First-principles data

Ga in place of one Ti atom 0.2 Å below the TiN(100) surface
functional: rev-vdW-DF2
Ga z-coordinate relative to the top atoms of the clean slab (positive towards vacuum): 0.07 angstrom
shift of Ga from its lattice site: 0.24 angstrom
Ga–N nearest-neighbour distance: 2.13 angstrom
AIM atomic charge q_Ga: 1.39 e
largest host-lattice atomic displacement u_max: 0.05 angstrom